Calculations on YAuAg [Cmcm, No. 63] with PBEsol yield a bulk modulus B of 102 GPa.

Calculations on GaAl2As3 [C222, No. 21] with GFN1-xTB (tight binding) yield a bulk modulus B of 63 GPa.

With LDA, we obtain for TiAg2 [P4/nmm, No. 129] a bulk modulus B of 139 GPa.

Calculations on SbScF6 [R-3, No. 148] with PBEsol yield a bulk modulus B of 8 GPa.

With r²SCAN, we obtain for Ca6Mg2C [Fm-3m, No. 225] a bulk modulus B of 25 GPa.

Calculations on AlPS2Te2 [P1] with PBEsol yield a bulk modulus B of 20 GPa.

Calculations on KGeAs [R3m, No. 160] with PBEsol yield a bulk modulus B of 34 GPa.

With SevenNet-0 (machine-learned potential), we obtain for Cs2K2ZnBi2 [R-3m, No. 166] a bulk modulus B of 7 GPa.

With SevenNet-0 (machine-learned potential), we obtain for Ba3Hf2PbO9 [P-3m1, No. 164] a bulk modulus B of 135 GPa.

Calculations on ordered CaSi0.5Ge0.5O3 [Fm-3m, No. 225] with MACE-MPA-0 (machine-learned potential) yield a bulk modulus B of 179 GPa.

Calculations on Cd2ZnHgTe4 [Pm] with Stillinger-Weber (force field) yield a bulk modulus B of 45 GPa.

With r²SCAN, we obtain for AuGaSn [F-43m, No. 216] a bulk modulus B of 79 GPa.

With HSE06, we obtain for ordered GaTe0.5Se0.5 [R-3m, No. 166] a bulk modulus B of 58 GPa.

Calculations on La2NiCu [Amm2, No. 38] with PBEsol yield a bulk modulus B of 51 GPa.

With PET-MAD-S 1.6 (machine-learned potential), we obtain for La4Se5S [Pm] a bulk modulus B of 53 GPa.

Calculations on NbTi2Mo5 [I4/mmm, No. 139] with PET-OMAD-S (machine-learned potential) yield a bulk modulus B of 197 GPa.